First-principles data

amorphous SiO2 surface bearing 1.4 free OH groups per square nanometer, etch step (*O)2SiF2 + HF(g) + NH3(g) → (*O)SiF3 + *OH + NH3(g) (HF breaking the Si-O back bond, with NH3 as the proton's relay; once the site has reacted with 1 HF), Si site with initial bond lengths Si-F 1.58, 1.58 Å and Si-O 1.59, 1.61 Å, breaking the 1.59 Å bond, 1.45 nm² cell | rev-vdW-DF2//r2SCAN+rVV10 (remark: r2SCAN+rVV10 missed its lab check on barriers; a barrierless path may exist; one patch of a glass that a learned potential made; one site of one small amorphous model; other bonds change too; the saddle may be that of another motion; the surface is metastable, as it has a lower form) | reaction barrier with an intermediate as the reference 0.74 eV | ETS (relative to separated reactants) -0.84 eV
hydrogen-terminated Ge(111) surface, reaction GeH4(g) + H* → GeH3* + H2(g) (exchange with a surface group; the molecule's Ge atom gives one of its own H atoms to the leaving group, and takes the surface's) at a surface Ge atom, 1.25 nm² surface cell | r2SCAN+rVV10 (remark: not checked against measurements) | energy barrier measured from the adsorbed state 2.07 eV | TS energy vs. separated reactants 1.95 eV | energy barrier of the reverse surface reaction, from adsorbed products 2.40 eV | energetic span δE, max(Ej − Ei) with state j after state i, desorption included 2.07 eV